According to r2SCAN, La on Al's site in zinc-blende AlP in F-43m (remark: this charge state isn't settled) has a nearest-neighbor La-P distance (charge state +2) of 2.77 angstrom, a Δr(La) from the lattice site, q = +2 of 0.99 angstrom, a nearest-neighbor La-P distance (charge state +1) of 2.72 angstrom, a Δr(La) from the lattice site, q = +1 of 0.80 angstrom, a nearest-neighbor La-P distance (charge state 0) of 2.69 angstrom and a Δr(La) from the lattice site, q = 0 of 0.75 angstrom.